Calculated properties

[DFT (PBEsol)] zincblende carborundum, (110) surface plane, H-terminated 9.2 Å slab: surface energy relative to the bulk and H2 molecules = -0.059 J/m²
[r2SCAN meta-GGA] zincblende SiGe, (110) surface plane, H-terminated 11.8 Å slab: surface energy relative to the bulk and H2 molecules = 0.232 J/m²
[DFT (PBEsol)] elemental silicon-I, (001) surface plane, H-terminated 9.5 Å slab: surface energy relative to the bulk and H2 molecules = 0.494 J/m²
[DFT (PBE)] SnSi3 [R3m], (11-20) surface, 8.1 Å film, hydrogen-capped: surface energy relative to the bulk and H2 molecules = 0.098 J/m²
[MS2] SiSn [P63mc, no. 186], (11-20) surface plane, H-terminated 8.5 Å slab (remark: doubtful: it includes the strain energy of another functional's geometry): surface energy relative to the bulk and H2 molecules = 0.208 J/m²
[PET-OMat-S (machine-learned potential)] Sn2GeSi [R3m], (11-20) surface, 6.4 Å film, hydrogen-capped: surface energy relative to the bulk and H2 molecules = 0.271 J/m²
[PET-OMat-S (machine-learned potential)] α-Sn [Fd-3m], (111) surface, 11.3 Å film, hydrogen-capped: surface energy relative to the bulk and H2 molecules = 0.346 J/m²
[DFT (PBEsol)] diamond-cubic Ge [Fd-3m], (311) surface, 8.7 Å film, hydrogen-capped: surface energy relative to the bulk and H2 molecules = 0.515 J/m²